Calculated properties

According to ωB97M-V/SMD//B3LYP-D4, the solution-phase Si-Si bond oxidation of Si(OH)₃-SiH₃ (Si cluster model, oxidizer: Br₂, solvent: water) (concerted oxidation with 3 additional explicit waters, etchant concentration 1 mol L⁻¹) (remark: this method missed its lab check) has an electronic energy of the transition state relative to the separated reactants (2 Si-Br bonds form, Si-Si breaks and Br-Br breaks) of 19.9 kJ/mol and an electronic energy of the product complex relative to the isolated reactants of -423.0 kJ mol⁻¹.
According to PBE0-D3(BJ)/SMD//B3LYP-D4 with 12 explicit outer waters, the aqueous equilibrium [BaCl(H2O)7]⁺ + H2O ⇌ [BaCl(OH)(H2O)7] + H⁺ (remark: the same calculation in ωB97M-V/SMD missed its lab check; the method's mean absolute error on like measurements is 2.2 log units; a structure keeps a stray imaginary mode; a species often fell apart among outer waters) has a −log₁₀ K_a (T = 25 °C) of 14.4.
At the rev-vdW-DF2 level, the reaction Al(N(CH3)2)(CH3)* → Al(CH3)* + N(CH3)2* on Al-terminated Al3Ta(110) shows a d(Al–N) at the transition state for the bond being cleaved of 3.01 angstrom, an abs(ν_imag) at the TS, rigid slab of 154 cm⁻¹, a Bader charge on the adsorbate in the transition state (net) of -0.57 e and a ZPE correction to E_a,fwd of -0.04 eV.
At the optB88-vdW//r2SCAN+rVV10 level, MoCl5 adsorbed on a full inhibitor layer of (dimethylamino)trimethylsilane (bound by SiMe3(NMe2) + H* → SiC3H9* + C2H7N; 2.5 per nm²), less one molecule per cell, on model Ru native oxide: disordered RuO₂ overlayer on Ru(0001), 3.8 OH per nm² (1.57 nm² periodic slab model) (remark: not checked against measurements; includes a rearrangement of the surface; its electronic state is in doubt; one patch of a glass that a learned potential made) shows a molecular ΔE_ads (negative for binding) of -1.76 eV.
At the r2SCAN+rVV10 level, polar orthorhombic (Pca21) ZrO2 with La on 6.25% of the cation sites, Gd on 6.25% of the cation sites and compensating vacancies on 3.12% of the O sites (stress-free, one quasi-random Zr28La2Gd2O62 cell, single domain, axis 1 the long one and 3 along the polarization as counted from fluorite) (remark: the polar phase is strongly distorted) shows a clamped-ion elastic stiffness constant c33 of 415 GPa.
According to r²SCAN, an In atom (bonded to 5 O; 3.86 Å from the defect) at an O vacancy holding one H (charge -1; as H on metal; the missing O was bonded to 1 In and 3 Zn; nearest metals Zn at 1.5 Å, Zn at 1.8 Å, In at 2.0 Å, Zn at 2.5 Å and Zn at 3.1 Å) in a-In-Zn-O (cation ratio In:Zn = 1:3) (remark: not checked against measurements; a learned potential made the glass; it may ionize in a larger cell; metals trap two of the electrons, and in HSE06 such forms are almost never as stable as charge +1; without the cell's charged background, about 0.2 eV higher per unit of positive charge; with the core hole its sign may differ) has an In 1s BE shift (initial state only) vs. mean In BE of the defect-free film of 0.21 eV and an initial-state In 1s core-level binding energy shift relative to the same atom in the defect-free structure of 0.04 eV.
According to a collision-limit estimate on ωB97M(2)//PBE0-D3(BJ), the gas-phase reaction RhCp(chd) → RhCp + chd (chd: 1,3-cyclohexadiene) (remark: not checked against measurements) has an upper-limit estimate of log10(k_∞ / s⁻¹) at T = 200 °C of -21.0, an upper-limit estimate of log10(k_∞ / s⁻¹) at T = 300 °C of -13.8 and an upper-limit estimate of log10(k_∞ / s⁻¹) at T = 400 °C of -8.8.
According to RPBE, an oxygen atom occupying an aluminum lattice site in Al₃Hf [I4/mmm] (Al on 2b sites, Al3Ti prototype (D0_22)) (remark: not checked against measurements) has a relative formation energy of O (most stable site = 0) under extreme Al-rich conditions, at which a native defect forms at no energy cost of 1.68 eV, a relative formation energy of O (most stable site = 0) under extreme Hf-rich conditions, at which a native defect forms at no energy cost of 0.24 eV and a defect formation energy relative to the lowest-energy O site, with chemical potentials halfway between their extremes of 0.60 eV.
At the r²SCAN level, an H atom (neighbours Ga at 1.63 Å (which has 3 O), In at 2.39 Å (5 O); nearest O at 2.76 and 2.83 Å) at an O vacancy holding one H (charge +1; as H on metal; the missing O was bonded to 2 In and 1 Ga; nearest metals Ga at 2.0 Å, In at 2.4 Å, In at 2.7 Å, In at 3.1 Å and In at 3.3 Å) in amorphous multicomponent oxide with In, Ga and Zn cations in a mole ratio of 10:1:1 (remark: such values missed their lab check, which had only other elements; a learned potential made the glass) shows a ²H NMR quadrupolar coupling parameter C_Q of 0.063 MHz and an EFG tensor asymmetry of 0.12.
At the r2SCAN+rVV10 level, the reaction Si-Si + HF → Si-F + H-Si of one molecule with one Si-Si bond in a-SiC:H (42 at.% H, Si₄₀C₄₄H₆₀) (at one 2.48 Å bond picked as typical, with the attacked Si bonded to 3 C and 1 Si, and the leaving Si to 3 C and 1 Si at angles of 99°, 107° and 110° to the bond, before the molecule comes) (remark: the glass is a bond-switching model) shows a partial charge of the attacked silicon from Bader analysis of 1.85 e and a Bader charge q(Si) of the leaving atom of 2.17 e.
According to HSE06 on r2SCAN geometries, an In atom (bonded to 5 O; 3.88 Å from the defect) at an O vacancy (charge 0; the missing O was bonded to 3 In and 1 Ga; nearest metals In at 1.5 Å, In at 1.9 Å, Ga at 2.4 Å, In at 2.8 Å and Zn at 3.2 Å) in amorphous In-Ga-Zn oxide (In:Ga:Zn = 2:1:1) (remark: such values missed their lab check, which had only other elements; a learned potential made the glass; includes a lasting rearrangement of the glass) has a ¹¹⁵In C_Q of 231 MHz.
According to HSE06 on r2SCAN geometries, an O atom (bonded to 1 In and 2 Zn; to 1 In and 3 Zn without the defect; 3.34 Å from the defect) at interstitial H (charge -1; as a hydroxyl; nearest metals Zn at 2.3 Å, Ga at 2.4 Å, Zn at 2.6 Å, Ga at 2.7 Å and Zn at 2.7 Å) in amorphous InGaZnO4 (remark: such values missed their lab check; a learned potential made the glass; the structure isn't a minimum in HSE06; it may ionize in a larger cell; metals trap two of the electrons, and in HSE06 such forms are almost never as stable as charge +1; includes a lasting rearrangement of the glass) has an electric quadrupole coupling constant C_Q of the O-17 nucleus of 3.07 MHz.
At the transition-state theory on rev-vdW-DF2//r2SCAN+rVV10 level, the reaction O-H* + SiMe(NMe2)3 → O-SiMe(NMe2)2* + HNMe2 (SiMe(NMe2)3 = tris(dimethylamino)(methyl)silane) on SiOCH, modeled as methylated amorphous SiO₂ with 2.8 Si-CH₃ and 1.4 OH per nm² (1.45 nm² surface unit cell, gas-phase pressure of 10 Pa) (remark: this method missed its lab check on sticking probabilities; one patch of a glass that a learned potential made; the slab may have a lower form) shows an Arrhenius activation energy for reaction from the adsorbed state (250 °C) of 0.64 eV, a base-10 logarithm of the unimolecular rate constant from the adsorbed state in s⁻¹ at 250 °C of 4.5, a log10 of the rate constant of the reverse reaction in s⁻¹ at 250 °C of -1.3 and a lg of the reactive collision probability at the surface at 250 °C of -6.9.
At the GGA-PBEsol level, magnesium-doped wurtzite ZnO, 25% of cation sites, column-ordered along the c direction (Zn₃₆Mg₁₂O₄₈ periodic cell, no epitaxial constraint, relaxed lattice) (remark: not checked against measurements) shows a thickness-mode electromechanical coupling coefficient kt² of 9.6 %.
At the binary-encounter-Bethe (BEB) theory on Hartree-Fock orbitals with an ωB97M-V threshold level, gaseous BeMe2 (name: dimethylberyllium) (remark: not checked against measurements) shows an electron-impact TICS at 100 eV of 7.73 Å², an electron-impact TICS at 200 eV of 5.98 Å², an electron-impact TICS at 500 eV of 3.43 Å² and an electron-impact TICS at 1000 eV of 2.06 Å².
At the ωB97X-D3(BJ) level, the gas-phase reaction Hf(CH3O)3Cp + Si(OH)2(OSiH3)2 → Hf(OSi(OH)(OSiH3)2)(CH3O)2Cp + CH3OH (second reactant: a molecular model of a geminal silanol; surface modeled: silica) shows an internuclear separation of the reacting Hf–O bond in the first reactant of 1.94 angstrom, a first-reactant Mayer bond order for the Hf–O bond that undergoes reaction of 1.02, a Hirshfeld charge q_Hf in reactant 1 of 0.73 e, a H–O bond length (reacting bond, second reactant) of 0.96 angstrom and a Mayer bond order of the reacting H-O bond in the second reactant of 0.93.